Simulation summary

1. Cd3ZnS3Se (R3m): DFT (PBEsol) hole mass (harmonic mean over directions) 0.274 m_e, shear modulus (Hill average) 19.81 GPa, Young's modulus (Hill average) 53.77 GPa, elastic constant C11 94.23 GPa, elastic constant C12 48.28 GPa
2. MoSeTe (P-6m2), +1.5% biaxial strain in the (0001) plane, other dimensions held: DFT-LDA hole mass (harmonic mean over directions) 0.929 m_e
3. Ca3 I8 Sn1 (P3m1), -1% biaxial strain in the (0001) plane: DFT-LDA (remark: doubtful) hole mass (harmonic mean over directions) 1.726 m_e
4. NbVO5 (Cc), +4.5% uniaxial strain along [001], other dimensions held: DFT (PBE) hole mass (harmonic mean over directions) 3.567 m_e, energy relative to the unstrained cell 9.169 meV/atom, uniaxial stress, positive in tension 5.621 GPa
5. Al6 As1 P5 (Pm): DFT (PBEsol) hole mass (harmonic mean over directions) 0.330 m_e
6. Hf1 N1 Nb1 O3 (P21), -0.5% biaxial strain in the (001) plane: DFT (PBEsol) (remark: doubtful) hole mass (harmonic mean over directions) 1.597 m_e
7. O4 Si1 Sn1 (P21/c), +2% uniaxial strain along [100]: DFT-LDA hole mass (harmonic mean over directions) 1.467 m_e, energy relative to the unstrained cell 2.856 meV/atom, uniaxial stress, positive in tension 4.672 GPa
8. sodium bismuth titanate (NaBiTi2O6) (P4mm): DFT (PBEsol) (remark: doubtful) hole mass (harmonic mean over directions) 0.525 m_e